Calculated properties

| Compound | Symmetry | Functional | Result |
|---|---|---|---|
| HgMn(SCN)4 | I-4 | r2SCAN shifted to the HSE06 gap | refractive index at 589 nm (across c) 2.15; refractive index at 589 nm (along c) 1.88 |
| RbU$_{2}$O$_{5}$F | P4/mmm | r2SCAN+U shifted to the HSE06 gap | refractive index at 589 nm (across c) 2.04; refractive index at 589 nm (along c) 1.85 |
| SiH$_{3}$I | P2$_{1}$/c | r2SCAN+rVV10 shifted to the HSE06 gap | refractive index at 589 nm (at 32° from a) 1.77; refractive index at 589 nm (along b) 1.93; refractive index at 589 nm (at 45° from c) 1.96 |
| RhAsP | P2$_{1}$/c | r2SCAN shifted to the HSE06 gap | refractive index at 589 nm (along b) 4.59; refractive index at 589 nm (at 17° from a) 4.57; refractive index at 589 nm (at 40° from c) 5.04 |
| Ba$_{2}$Ca$_{2}$Bi$_{2}$S | I4/mmm | r2SCAN shifted to the HSE06 gap with spin–orbit coupling | refractive index at 589 nm (across c) 3.38; refractive index at 589 nm (along c) 3.88 |
| BaP$_{2}$ | C2/m | r2SCAN+rVV10 shifted to the HSE06 gap | refractive index at 589 nm (at 11° from c) 1.42; refractive index at 589 nm (along b) 2.41; refractive index at 589 nm (at 22° from a) 2.55 |
| MoO(PO$_{4}$) | P4/n | r2SCAN+U+rVV10 shifted to the HSE06 gap | refractive index at 589 nm (across c) 2.08; refractive index at 589 nm (along c) 2.20 |
| Ca$_{2}$VO$_{4}$ | P2$_{1}$/c | r2SCAN+U shifted to the HSE06 gap | refractive index at 589 nm (at 13° from c) 1.90; refractive index at 589 nm (at 37° from a) 1.98; refractive index at 589 nm (along b) 2.01 |
| C$_{11}$H$_{16}$O$_{2}$ | P2$_{1}$ | r2SCAN+rVV10 shifted to the HSE06 gap | refractive index at 589 nm (along b) 1.63; refractive index at 589 nm (at 39° from a) 1.73; refractive index at 589 nm (at 28° from c) 1.77 |
| Na$_{2}$MgZn$_{2}$Se$_{4}$ | C2/m | r2SCAN shifted to the HSE06 gap | refractive index at 589 nm (perpendicular to the ab plane) 2.40; refractive index at 589 nm (along b) 2.45; refractive index at 589 nm (along a) 2.50 |
| Zr2ON2 | P1 | r2SCAN shifted to the HSE06 gap | refractive index at 589 nm (at 47° from a) 2.67; refractive index at 589 nm (at 38° from c) 2.70; refractive index at 589 nm (at 29° from b) 2.73 |
| C$_{32}$H$_{37}$BrO$_{5}$ | P1 | r2SCAN+rVV10 shifted to the HSE06 gap | refractive index at 589 nm (at 43° from a) 1.61; refractive index at 589 nm (at 36° from c) 1.76; refractive index at 589 nm (at 38° from b) 1.83 |